Calculated properties

Formula & Symmetry & System & Theory & Result \\
\hline
WV$_3$O$_8$ & Immm & - & DFT (r2SCAN) & density of states within about 0.4 eV of the Fermi level 0.359 states/eV per atom; spin polarisation near the Fermi level 98.77 %; largest spin moment on one atom 1.685 μB \\
Sn$_2$Au & C2/c & Bi dopant on a Sn site (Bi$_\text{Sn}$), 1 out of 16 & hybrid DFT (HSE06) & density of states within about 0.4 eV of the Fermi level 0.380 states/eV per atom \\